Computed values

At the r2SCAN level, CrCs2I4 (P4/mmm) shows a net magnetization of 0.00 Bohr magnetons per atom. At the PBEsol level, InMg3Sm2 (R-3m) shows a f-electron excitation energy to the unoccupied bands in the Hubbard-I approximation of 5.4 eV. According to PBE against the same mixture, Pd4BaGe4 (I422) (compare: mixture) has a PBE energy relative to the mixture of competing phases of 33 meV/atom. According to HSE06+D3, ZrLaO2N (P2_12_12_1) has a mean atomic volume of 13.7 A^3/atom. At the r2SCAN+U level, NiMgSi2O6 (C2/c) shows a calculated bandgap of 4.61 eV. According to r2SCAN, CdHg2Mg4F12 (P-31m) has a ρ of 4.87 g/cc, an energy relative to competing phases of 42 meV/atom and an E_coh of 4.08 eV atom⁻¹. According to r2SCAN, AgF3 (C222_1) has a mean atomic volume of 14.0 A^3/atom. At the r2SCAN level, Rb2ZrB2O6 (R-3m) shows a ρ of 4.13 g/cc, an energy relative to competing phases of -26 meV/atom and an E_coh of 6.15 eV atom⁻¹. According to r2SCAN, alpha-Zn2BaAs2 has a ρ of 5.99 g/cc, an energy relative to competing phases of -113 meV/atom and an E_coh of 2.98 eV atom⁻¹. According to r2SCAN, Ni6MnCa2 (Imm2) has a maximum magnetic moment on an individual atom of 4.19 Bohr magnetons, a μ_0M_s of 0.62 T, an absolute value of the spin polarization at E_F of 67 % and an E(lowest non-FM order) − E(FM) of 27.2 meV per magnetic atom. According to r2SCAN, Cu2PtPd5 (P4/nmm) has a mean atomic volume of 14.2 A^3/atom. According to PBE, Pd5Rh2Ru (R-3m) has a net magnetization of 0.00 Bohr magnetons per atom.